DFT results

Crystal & Method & Distance to the nearest Ag atom (at the step's foot) [Å] & Bader charge (at the step's foot) [e] & Magnitude of its Hirshfeld spin moment (at the step's foot) [μB] \\
\hline
single Cu adatom at an A step (with a square microfacet) of Ag(111) & r²SCAN+rVV10 & 2.53 & 0.06 & 0.00 \\